Computed values

Compound	System	Method	Remark	Isotropic ¹⁷⁷Hf hyperfine coupling a [MHz]	Axial ¹⁷⁷Hf hyperfine coupling b (A∥ = a + 2b) [MHz]
baddeleyite-type hafnium oxide	B_Hf, charge +1, spin 1, about C1 symmetry, nucleus: Hf with 7 O at 2.03 to 2.25 Å, 6.3 Å from the atom with the most spin	DFT-HSE06	a lower, rearranged state exists; the isotropic part lacks core polarization	15.6	2.46